Computed values

MnFeCo2Ir2Ga2 (P-4m2) was studied in r²SCAN, where its E$_{f}$ equals -0.39 eV per atom.
Na$_{3}$BiPu$_{2}$S$_{6}$ (C2/m) was studied in r²SCAN, where its mean Na Bader volume equals 9.6 Å3, its mean Bi Bader volume equals 21.8 Å3, its mean Pu Bader volume equals 20.6 Å3 and its mean S Bader volume equals 32.6 Å3.
Within r²SCAN, Cs3PdH5 (P4/mbm) is found to have an E$_{f}$ of -0.33 eV per atom.
CaMgAu (P4/nmm) was studied in r²SCAN, where its ρλ figure of merit along the worst transport axis equals 20.6 ×10⁻¹⁶ Ω m².